Q: What does DFT-r2SCAN give for an As dangling bond (backed by two Ga and one As) near the interface of Al2O3 on As-terminated GaAs(001) (1.6 Å into the GaAs from interface 2, the lower As-terminated (001) face of GaAs against Al2O3, total charge 0, reaction: As• + NH3 → As-NH2 + H) (remark: one path at one site in one model; the released atom ends up bonded, not free; an end point may not be fully relaxed; the bonds that change differ from those named; more than one step, with one saddle converged; not checked against measurements)?
A: The backward barrier is 1.00 eV.

Task: estimate the rev-vdW-DF2//r2SCAN+rVV10 result for the reaction O-H* + SiPh(OMe)3 → O-SiPh(OMe)2* + MeOH (first ligand exchange) on hydroxylated m-HfO₂(-111) (2.3 terminal OH nm⁻², 2.3 bridging OH nm⁻²) (1.31 nm² cell) (remark: r2SCAN+rVV10 missed its lab check on barriers; a higher saddle may lie on the way; the saddle covers only a later part of the step; the saddle covers only part of the step).
Answer: E_a,rev (from adsorbed products) 1.48 eV

Q: What does rev-vdW-DF2//r2SCAN+rVV10 give for the reaction OH* + EtSH → SEt* + H2O (surface group's replacement) on hydroxylated hexagonal La₂O₃(0001) at a coverage of 10.0 OH per nm² (1.20 nm² cell) (remark: not checked against measurements; a barrierless path may exist; a higher saddle may lie on the way; a lower path may exist; the product isn't quite the equation's; the saddle covers only a later part of the step; the saddle covers only part of the step)?
A: The reverse activation energy from an intermediate is 0.05 eV.

Task: estimate the DFT-r2SCAN result for a threefold-coordinated Ge with two Si and one Ge neighbours and an unpaired dangling bond, near SiO₂ on relaxed Si₀.₇₅Ge₀.₂₅(001) (0.9 Å into the Si0.75Ge0.25 from interface 1, total charge 0, reaction: Ge• + NH3 → Ge-NH2 + H) (remark: one path at one site in one model; the bonds that change differ from those named; the released atom ends up bonded, not free; not checked against measurements).
Answer: backward barrier 0.04 eV

Task: estimate the HSE06-D3(BJ)//r2SCAN+rVV10 result for the reaction Ga(CH3)3(g) + NH2* → NH(Ga(CH3)2)* + CH4(g) (exchange with a surface group; the two bonds swap partners) at a surface Ga atom on otherwise clean GaN(10-10) surface (a neighbouring N bears H, 1.32 nm² cell) (remark: not checked against measurements; a higher saddle may lie on the way; the saddle covers only a later part of the step; the saddle covers only part of the step).
Answer: E_a,rev (from adsorbed products) 0.35 eV

Q: What does DFT-HSE06 give for the •Ge≡Ge3 defect near the GeO₂/Ge(001) interface (0.9 Å into the Ge from interface 1, total charge 0, reaction: Ge-Cl + H2O → Ge-OH + HCl) (remark: one path at one site in one model; the products have a lower arrangement; not checked against measurements)?
A: The backward barrier is 0.23 eV and the ΔE = E_final − E_initial is 0.71 eV.

Q: What does rev-vdW-DF2//r2SCAN+rVV10 give for the etch step *TiF3 + HF(g) → *TiF3-F + H (on 1 O), where F is shared with Ti, Sr and Sr (HF splitting its H-F bond; once the site has reacted with 3 HF) on bare tetragonal SrTiO3(001), TiO2-ended (1.21 nm² cell) (remark: not checked against measurements; the product isn't quite the equation's)?
A: The reverse activation energy from an intermediate is 1.07 eV.

Q: What does RPBE//r2SCAN+rVV10 give for the etch step (*Ge)2(*GeH)SiF + HF(g) + H2O(g) → (*Ge)(*GeH)SiF2 + *GeH + H2O(g) (HF breaking the Si-Ge back bond, with H2O as the proton's relay) on hydrogen-passivated Si₀.₅Ge₀.₅(100)-2×1 surface with a single H bonded to every dimer atom (at the Si that starts bonded to F at 1.61, Ge at 2.38, Ge at 2.39 and Ge at 2.45 Å, whose 2.39 Å bond breaks, 1.22 nm² cell) (remark: r2SCAN+rVV10 missed its lab check on barriers; a higher saddle may lie on the way; one random arrangement of the alloy; the saddle covers only a later part of the step; the saddle covers only part of the step)?
A: The E_a,rev (from adsorbed products) is 1.25 eV.

Q: What does RPBE//r2SCAN+rVV10 give for the reaction AsH* → As* + H* (decomposition of an adsorbed fragment; the group's H moves to a surface Si atom that is two bonds from its site) bridging the two atoms of one dimer (Si and Si) on otherwise clean Si(001)-2×1 (2.36 nm² cell) (remark: r2SCAN+rVV10 missed its lab check on barriers; a spin crossing wasn't calculated; its electronic state is in doubt; the path was followed in a higher electronic state)?
A: The reverse activation barrier E_a(rev) is 0.71 eV.

Q: What does rev-vdW-DF2//r2SCAN+rVV10 give for the reaction Ta(NMe2)5 → Ta(NMe2)4* + NMe2* (dissociative adsorption) on bare alpha-quartz SiO₂ (0001) with bridging-oxygen (siloxane) termination (1.44 nm² cell) (remark: r2SCAN+rVV10 missed its lab check on barriers; another bond may react more easily; may be largely strain)?
A: The reverse activation barrier E_a,r is 0.16 eV.

Q: What does DFT-HSE06 give for an O vacancy near the interface of SiO2 on the polar faces of 4H-SiC (3.1 Å into the amorphous SiO2 from interface 1, the Si face, (0001), of 4H-SiC against SiO2, total charge 0, reaction: Si-Si + a free H atom → Si• + H-Si, or a bridge of H) (remark: one path at one site in one model; not checked against measurements)?
A: The backward barrier is 2.05 eV.

Task: estimate the HISS result for the oxygen vacancy near the interface between a HfO₂/SiO₂ stack and Si₀.₅Ge₀.₅(001) strained to the silicon lattice (0.3 Å into the Si0.5Ge0.5 from interface 1, the upper (001) face of Si0.5Ge0.5 against SiO2, total charge 0, reaction: Si-Si + H2O → Si-OH + H-Si) (remark: one path at one site in one model; not checked against measurements).
Answer: backward barrier 1.84 eV

Task: estimate the rev-vdW-DF2//r2SCAN+rVV10 result for the reaction TiCl4 → TiCl3* + Cl* (dissociative adsorption) on bare Re(0001) (1.05 nm² cell) (remark: r2SCAN+rVV10 missed its lab check on barriers; a higher saddle may lie on the way; other bonds change too; the saddle covers only a later part of the step; the saddle covers only part of the step).
Answer: reverse activation barrier E_a(rev) 0.22 eV

Q: What does r2SCAN+rVV10 give for the etch step (*N)2(*NH)SiF + HCl(g) → (*N)(*NH)SiClF + *NH (HCl breaking the Si-N back bond (to *N)) on amorphous Si₃N₄ with 4.3 × 10¹⁴ F/cm² and 4.3 × 10¹⁴ NH/cm² (at the Si that starts bonded to F at 1.59, N at 1.69, N at 1.80 and N at 1.84 Å, whose 1.80 Å bond breaks, 1.16 nm² cell) (remark: this method missed its lab check on barriers; a ligand bridges two atoms, which the equation doesn't show; its edge-sharing tetrahedra may be unusually reactive; one patch of a glass that a learned potential made; one site of one small amorphous model; the surface is metastable, as it has a lower form)?
A: The backward barrier is 0.56 eV.

Q: What does DFT-r2SCAN give for a Si dangling bond (backed by three Si, a centre of the Pb family) near the interface of (001) silicon with a SiO₂ overlayer (0.9 Å into the Si from interface 1, total charge 0, reaction: Si-H + H2O → Si-OH + H2) (remark: one path at one site in one model; not checked against measurements)?
A: The backward barrier is 1.98 eV.

Task: estimate the r2SCAN+rVV10 result for V_O near the HfO₂/GaAs(001) interface (Ga-terminated GaAs) (0.1 Å into the GaAs from interface 1, the upper cation-terminated (001) face of GaAs against HfO2, total charge 0, reaction: the O vacancy + H2 → 2 H on its cations) (remark: one path at one site in one model; the products have a lower arrangement; not checked against measurements).
Answer: backward barrier 1.10 eV and ΔE = E_final − E_initial 0.33 eV

Q: What does r2SCAN+rVV10 give for an As dangling bond (backed by two Ga and one In) near the interface of Al2O3 on In0.5Ga0.5As(110) (1.0 Å into the In0.5Ga0.5As from interface 1, the upper (110) face of In0.5Ga0.5As against Al2O3, total charge 0, reaction: among the atoms of As• + HF, a step that breaks As-H and forms As-H) (remark: one path at one site in one model; a more direct path may be much lower; not checked against measurements)?
A: The backward barrier is 2.19 eV.

Q: What does HISS give for the •Si≡Si3 defect near the HfO₂/Si(001) interface (0.7 Å into the Si from interface 2, the lower (001) face of Si against HfO2, total charge 0, reaction: Si• + HF → Si-F + H) (remark: one path at one site in one model; the released atom ends up bonded, not free; more than one step, with one saddle converged; a carrier stays in the bands, so the reacting atoms have another charge; not checked against measurements)?
A: The backward barrier is 1.28 eV.

Q: What does r2SCAN+rVV10 give for the reaction O-H* + O-Ge(OH)3* → (O)2Ge(OH)2* + H2O (condensation; following O-H* + GeCl4 → O-GeCl3* + HCl and then O-GeCl3* + H2O → O-GeCl2(OH)* + HCl and then O-GeCl2(OH)* + H2O → O-GeCl(OH)2* + HCl and then O-GeCl(OH)2* + H2O → O-Ge(OH)3* + HCl; the grafted Ge is bonded to one O and two OH of the surface) on hydroxylated α-Al₂O₃(0001) with 15.3 bridging OH per nm² (1.37 nm² cell) (remark: not checked against measurements)?
A: The activation barrier for the reverse reaction, starting from the adsorbed products is 0.49 eV.

Q: What does r2SCAN+rVV10 give for the ligand transfer F* + AlCl(CH3)2 → CH3* + AlFCl(CH3), which hands CH3 to a top Hf atom (originally bonded to 6 F; already with 2 CH3 in place of as many F) on HfF4(100) (1.52 nm² cell) (remark: this method missed its lab check on barriers; a lower path may exist; other bonds change too; the barrier may be largely the molecule's release from another site)?
A: The reverse activation barrier relative to the adsorbed products is 1.18 eV.

Task: estimate the DFT-HSE06 result for a Si• dangling bond, back-bonded to O, O and Ge, near the SiO₂/Ge(001) interface (1.1 Å into the amorphous SiO2 from interface 2, total charge 0, reaction: Si• + HCl → Si-Cl + H) (remark: one path at one site in one model; the products have a lower arrangement; not checked against measurements).
Answer: backward barrier 0.19 eV and ΔE = E_final − E_initial 0.08 eV

Q: What does HISS give for Ge_2O≡Ge dangling bond near the Ge(001)/Al₂O₃ interface (0.3 Å into the Ge from interface 2, the lower (001) face of Ge against Al2O3, total charge 0, reaction: Ge-H → bare Ge + H on a nearby anion) (remark: one path at one site in one model; the products have a lower arrangement; not checked against measurements)?
A: The backward barrier is 0.42 eV and the ΔE = E_final − E_initial is 0.14 eV.

Task: estimate the DFT-r2SCAN result for a threefold-coordinated Ge with two Si and one Ge neighbours and an unpaired dangling bond, near SiO₂ on relaxed Si₀.₅Ge₀.₅(001) (0.5 Å into the Si0.5Ge0.5 from interface 2, total charge 0, reaction: Ge• + NH3 → Ge-NH2 + H) (remark: one path at one site in one model; the bonds that change differ from those named; the released atom ends up bonded, not free; not checked against measurements).
Answer: backward barrier 0.40 eV

Task: estimate the HSE06-D3(BJ)//r2SCAN+rVV10 result for the reaction GeH3SiH3(g) + H* → GeH3* + SiH4(g) (exchange with a surface group; the two bonds swap partners) at a surface Sn atom next to Ge on Ge(001) surface with a 2×1 surface unit cell and H termination (2.56 nm² cell) (remark: not checked against measurements; the path's product lies well above the lowest).
Answer: E_a,rev (from adsorbed products) 0.91 eV

Q: What does DFT-r2SCAN give for a normal Zn-O bond close to the amorphous Al₂O₃/ZnO(11-20) interface (0.1 Å into the ZnO from interface 1, total charge 0, reaction: Zn-O + H2 → Zn-H + H-O) (remark: one path at one site in one model; not checked against measurements)?
A: The backward barrier is 0.40 eV.

Task: estimate the RPBE//r2SCAN+rVV10 result for the etch step *OH + *OH → *O + H2O(g) (H2O forming from OH and a neighbouring OH; once the site has reacted with 2 HF) on clean bixbyite-type In₂O₃(111) (1.78 nm² cell) (remark: not checked against measurements; the initial surface may have a lower form; the product is barely a minimum).
Answer: E_a,rev (from adsorbed products) 0.06 eV

Task: estimate the RPBE//r2SCAN+rVV10 result for the etch step *TiCl2 + HF(g) → *TiCl2-F + H (on 1 O), where F is shared with Ti (HF splitting its H-F bond) on chlorinated rutile TiO2(110), with 2.6 terminal Cl and 2.6 bridging Cl per nm² (at a site where one Ti atom starts bonded to O at 1.83, O at 1.84, O at 1.96, O at 2.01, Cl at 2.47, Cl at 2.50 Å, 1.15 nm² cell) (remark: not checked against measurements; a higher saddle may lie on the way; includes the strain of a crowded layer; other bonds change too; sensitive to the slab's thickness; the product isn't quite the equation's; the saddle covers only a later part of the step; the saddle covers only part of the step).
Answer: barrier height for the reverse reaction 0.97 eV

Task: estimate the rev-vdW-DF2//r2SCAN+rVV10 result for the etch step *ZnF2 + *O + HF(g) + H2O(g) → *ZnF2-F + *O-H + H2O(g), where F is shared with Zn and Zn (HF splitting its H-F bond over ZnF2 and O, with H2O as the proton's relay) on fluorinated wurtzite ZnO(0001), with 5.6 bridging F per nm² (1.08 nm² cell) (remark: not checked against measurements; a higher saddle may lie on the way; other bonds change too; the barrier may be largely the molecule's release from another site; the polar slab has an unscreened field; the product isn't quite the equation's).
Answer: reverse activation barrier relative to the adsorbed products 0.93 eV

Task: estimate the rev-vdW-DF2//r2SCAN+rVV10 result for the etch step *AsH2 + *AsH → *As + AsH3(g) (AsH3 forming from AsH2 and a neighbouring AsH; once the site has reacted with 3 HBr) on adsorbate-free GaAs(110) (1.35 nm² cell) (remark: not checked against measurements; the initial surface may have a lower form; the product's form varies between like surfaces).
Answer: E_a,rev (from adsorbed products) 0.17 eV

Q: What does r2SCAN+rVV10 give for the reaction PH3(g) → PH2* + H* (dissociative adsorption; PH2 goes to the Al rest atom and H to the Al adatom) at an adatom and the nearest rest atom (bare Al and bare Al) on clean AlN(0001)-2×2 with Al adatoms (1.00 nm² cell) (remark: this method missed its lab check on barriers; a lower path may exist; one fragment hasn't reached its own site; other bonds change too)?
A: The reverse activation barrier E_a,r is 1.38 eV.

Q: What does r2SCAN+rVV10 give for a Si dangling bond (backed by two Si and one O) near the interface of Al2O3 on Si(001) (0.6 Å into the Si from interface 2, the lower (001) face of Si against Al2O3, total charge 0, reaction: Si-F + H2O → Si-OH + HF) (remark: one path at one site in one model; an end point may not be fully relaxed; the path dips below its end; not checked against measurements)?
A: The backward barrier is 0.54 eV and the ΔE = E_final − E_initial is 1.40 eV.

Q: What does rev-vdW-DF2//r2SCAN+rVV10 give for the etch step (*Ge)SiHCl2 + H(g) → *Ge• + SiH2Cl2(g) (H• breaking the last Si-Ge back bond, from the Si side) on Ge(111), with one H on each top Ge atom (1.25 nm² cell) (remark: r2SCAN+rVV10 missed its lab check on barriers; any barrier to the etchant's arrival is left out; its electronic state is in doubt; semilocal DFT tends to lower or remove radicals' barriers; the saddle covers only a later part of the step; the saddle covers only part of the step)?
A: The reverse activation barrier relative to the adsorbed products is 0.59 eV.